Compound & Space group & Functional & Result \\
\hline
Sm2NBr2Cl & No. 12 & r2SCAN+rVV10 & quadrupole coupling size (Cl) 7.08 MHz; highest NQR line (Cl) 3.55 MHz \\
CoGeTe & Pbca & DFT (r2SCAN) & quadrupole coupling size (Ge) 97.7 MHz; highest NQR line (Ge) 16.2 MHz; field gradient Vzz (Te) 8.74 ×10²¹ V/m²; field gradient's asymmetry (Te) 0.85 \\
CaLaNi2 & No. 160 & r2SCAN+rVV10 & quadrupole coupling size (La) 24.4 MHz; highest NQR line (La) 5.22 MHz \\
Tl2AtBr & No. 166 & r2SCAN+rVV10 & quadrupole coupling size (Br) 18.9 MHz; highest NQR line (Br) 9.45 MHz \\
RbPdPuTe3 & No. 11 & r2SCAN+rVV10 & quadrupole coupling size (Pd) 150 MHz; highest NQR line (Pd) 40.7 MHz \\
Co3GaAl2 & No. 123 & DFT (r2SCAN) & quadrupole coupling size (Al) 0.965 MHz; highest NQR line (Al) 0.267 MHz \\
Sr3GdRhO6 & R-3c & DFT (r2SCAN) & quadrupole coupling size (Gd) 1100 MHz; highest NQR line (Gd) 550 MHz; field gradient Vzz (Rh) 3.14 ×10²¹ V/m²; field gradient's asymmetry (Rh) 0.00; field gradient Vzz (O) 8.17 ×10²¹ V/m²; field gradient's asymmetry (O) 0.18 \\
Zr5PdBi3 & No. 193 & DFT (r2SCAN) & quadrupole coupling size (Bi) 87.2 MHz; highest NQR line (Bi) 14.5 MHz \\
HfTi2Rh5 & Pbam & DFT (r2SCAN) & quadrupole coupling size (Ti) 6.63 MHz; highest NQR line (Ti) 1.30 MHz \\
SrCaZnSb2 & Cmc21 & r2SCAN+rVV10 & quadrupole coupling size (Ca) 1.21 MHz; highest NQR line (Ca) 0.258 MHz; field gradient Vzz (Zn) 2.09 ×10²¹ V/m²; field gradient's asymmetry (Zn) 0.58; quadrupole coupling size (Zn) 6.17 MHz; highest NQR line (Zn) 1.75 MHz \\
RbKF2 & R-3m & DFT (r2SCAN) & quadrupole coupling size (K) 1.20 MHz; highest NQR line (K) 0.601 MHz; field gradient Vzz (F) -0.026 ×10²¹ V/m²; field gradient's asymmetry (F) 0.00 \\
TiMnPd4 & No. 12 & DFT (r2SCAN) & quadrupole coupling size (Mn) 14.8 MHz; highest NQR line (Mn) 4.32 MHz \\